With vdW-DF-cx, we obtain for a rutile IrO<sub>2</sub>(100) slab (9.0 Å slab) a DOS within ~0.2 eV of E<sub>F</sub> of 0.714 states/eV per atom.
Calculations on a (110)-cut slab of Cu2 In1 La1 (~7 Å thick, outermost In replaced by Pd) with r2SCAN meta-GGA yield a DOS within ~0.2 eV of E<sub>F</sub> of 0.453 states/eV per atom.
With DFT (PBEsol), we obtain for the (110) surface of rock-salt HfN in Fm-3m (7.9 Å film) a DOS within ~0.2 eV of E<sub>F</sub> of 0.578 states/eV per atom.
Calculations on an Ir1 Ru2(100) slab in Immm (9.5 Å slab) with r2SCAN meta-GGA yield a DOS within ~0.2 eV of E<sub>F</sub> of 1.241 states/eV per atom.
With DFT (PBE), we obtain for a (111)-cut slab of Nb3 Sn1 (thickness ≈ 7 Å) a DOS within ~0.2 eV of E<sub>F</sub> of 1.296 states/eV per atom.
With PBE+D3(BJ), we obtain for a 2D form of Pt3 Se4 Te2 in P3m1 (2 layers thick) a DOS within ~0.2 eV of E<sub>F</sub> of 0.305 states/eV per atom.
Calculations on Ag2PdSn in Pmmn with DFT (PBE) yield a DOS within ~0.2 eV of E<sub>F</sub> of 0.323 states/eV per atom.
With DFT (PBE), we obtain for a Co2 Cu2 Ni3(11-20) slab in R3m (5.0 Å slab) a DOS within ~0.2 eV of E<sub>F</sub> of 1.265 states/eV per atom, a near-E<sub>F</sub> spin polarization of -70.47 % and a maximum local spin moment of 1.939 Bohr magnetons.